6H-cadmium diiodide (space group P3m1, #156), sheet, 2-layer slab by PBEsol+D3(BJ) -> cleaving energy 0.4 J/m²
rhombohedral WPBr (space group R3m, #160), sheet, thickness 1 layer by PET-OMAD-S+D3(BJ) (machine-learned potential) -> cleaving energy 1.0 J/m²
trigonal plumbous bromide (PbBr2) (space group P3m1, #156), sheet, 4-layer slab by rVV10 -> cleaving energy 0.2 J/m²
skippenite (Bi2Se2Te), sheet, 3-layer slab by MACE-MPA-0+D3(BJ) (machine-learned potential) -> cleaving energy 0.4 J/m²
trigonal titanium disulphide (TiS2) (space group P-3m1, #164), sheet, 3-layer slab by PBE+D3(BJ) -> cleaving energy 0.6 J/m²
rhombohedral GST-124 (GeSb2Te4) (space group R3m, #160), sheet, 2-layer slab by r2SCAN+rVV10 -> cleaving energy 0.4 J/m²
SnPtS4 (space group C2/m), sheet, 2 layers by PBE+D3(BJ) -> cleaving energy 0.4 J/m²
Ga2SeS (space group P63mc), sheet, 1 layer by PBE+D3(BJ) -> cleaving energy 0.3 J/m²